Within r²SCAN, Sr2PdO8H8 in P21/c, No. 14 is found to have an electron eff. mass (2° off the (100) normal) of 1.4 m_e, an electron effective mass at 2° from the c axis of 4.9 m_e and an effective mass of electrons along the crystallographic b axis of 25 m_e.
Within r²SCAN+rVV10, Rb2TeI4Br2 in C2/m, No. 12 is found to have an effective mass of electrons along the crystallographic b axis of 0.27 m_e, a me* at 17° from the ab-plane normal of 0.46 m_e and an electron effective mass at 17° from the a axis of 0.59 m_e.
Within r²SCAN, GaZnON in Pca21, No. 29 is found to have an effective mass of electrons along the crystallographic c axis of 0.19 m_e, an effective mass of electrons along the crystallographic a axis of 0.20 m_e and an effective mass of electrons along the crystallographic b axis of 0.21 m_e.
CrBeKO3 in P21/m, No. 11 was studied in r²SCAN+U, where its effective mass of electrons along the crystallographic b axis equals 3.9 m_e and its effective mass of electrons in the [101] direction equals 7.3 m_e.
Within r²SCAN+rVV10, N2H8ReI6 in P4/mnc, No. 128 is found to have an electron mass m* in the basal (ab) plane of 0.72 m_e.
Within r²SCAN+rVV10, HgAgKBr6 in P1, No. 1 is found to have an electron effective mass me* at 19° to [11−1] of 0.76 m_e, a me* at 20° from b of 3.0 m_e and an electron effective mass me* at 28° to [101] of 7.8 m_e.
K2CaMnCl6 in R-3 was studied in r²SCAN+U+rVV10, where its electron mass m* in the basal (ab) plane equals 5.5 m_e.
Within r²SCAN+rVV10, FrNpS2 in P63/mmc is found to have an electron mass m* in the basal (ab) plane of 0.45 m_e and an effective mass of electrons along the crystallographic c axis of 0.60 m_e.
NiAu2(NH3)2(CN)4 in C2/c, No. 15 was studied in r²SCAN+rVV10, where its effective mass of electrons along the crystallographic c axis equals 0.20 m_e, its effective mass of electrons along the crystallographic b axis equals 0.89 m_e and its electron effective mass perpendicular to the bc plane equals 27 m_e.
OsAgRbBr6 in C2, No. 5 was studied in r²SCAN+rVV10, where its electron effective mass at 11° from the a axis equals 27 m_e.
Within r²SCAN+U, CoMnO4 in P-1 is found to have an electron effective mass me* at 3° to [011] of 0.31 m_e, an electron effective mass me* at 3° to [01−1] of 0.40 m_e and an electron eff. mass (2° off the (100) normal) of 1.2 m_e.
Mo3Fe2AgO12 in P-1, No. 2 was studied in r²SCAN+U, where its effective mass of electrons along the crystallographic b axis equals 6.5 m_e.
Na3Er3ThTe8 in R-3m was studied in r²SCAN+rVV10, where its electron mass m* in the basal (ab) plane equals 0.45 m_e and its effective mass of electrons along the crystallographic c axis equals 0.72 m_e.
Cd3Tl2Cl8 in C2/m, No. 12 was studied in r²SCAN+rVV10, where its me* at 21° from the ab-plane normal equals 0.38 m_e, its effective mass of electrons along the crystallographic b axis equals 0.56 m_e and its effective mass of electrons in the [10−1] direction equals 0.97 m_e.
Na2CaNpO4 in P2/m was studied in r²SCAN, where its effective mass of electrons along the crystallographic b axis equals 2.5 m_e, its effective mass of electrons along the crystallographic c axis equals 3.4 m_e and its electron effective mass perpendicular to the bc plane equals 10 m_e.
Within r²SCAN, Mo3GaS6 in Imm2, No. 44 is found to have an effective mass of electrons along the crystallographic a axis of 0.76 m_e, an effective mass of electrons along the crystallographic c axis of 0.81 m_e and an effective mass of electrons along the crystallographic b axis of 3.8 m_e.
Within r²SCAN+rVV10, Pu2MgK2Se6 in C2/m, No. 12 is found to have an effective mass of electrons along the crystallographic b axis of 9.1 m_e and an effective mass of electrons along the crystallographic a axis of 11 m_e.
Within r²SCAN, Tl2Au4S3 in Pmmn is found to have an effective mass of electrons along the crystallographic a axis of 0.23 m_e, an effective mass of electrons along the crystallographic c axis of 0.47 m_e and an effective mass of electrons along the crystallographic b axis of 0.83 m_e.
Within r²SCAN, V2Sr2BaO8 in R-3m, No. 166 is found to have an electron mass m* in the basal (ab) plane of 3.0 m_e and an effective mass of electrons along the crystallographic c axis of 2.6 m_e.
Within r²SCAN+rVV10, SnMg2Rb3Cl9 in P-3m1, No. 164 is found to have an electron mass m* in the basal (ab) plane of 0.40 m_e and an effective mass of electrons along the crystallographic c axis of 0.69 m_e.
Ca3K2Si3O10 in P-1, No. 2 was studied in r²SCAN, where its electron effective mass me* at 8° to [110] equals 0.51 m_e, its electron effective mass me* at 27° to [1−10] equals 0.52 m_e and its electron effective mass at 10° from the c axis equals 0.57 m_e.
Within r²SCAN, AgNbP2O8 in C2/m, No. 12 is found to have an effective mass of electrons along the crystallographic b axis of 0.73 m_e, an electron eff. mass (4° off the (100) normal) of 2.7 m_e and an electron effective mass at 4° from the c axis of 15 m_e.
C12H16CaN12O16Rb2 in C2/m, No. 12 was studied in r²SCAN+rVV10, where its me* at 23° from the ab-plane normal equals 1.4 m_e, its electron effective mass me* at 8° to [10−1] equals 10 m_e and its effective mass of electrons along the crystallographic b axis equals 32 m_e.
Tl3Pb2USe6 in C2/m was studied in r²SCAN+rVV10, where its electron effective mass at 2° from the a axis equals 3.1 m_e and its effective mass of electrons along the crystallographic b axis equals 5.0 m_e.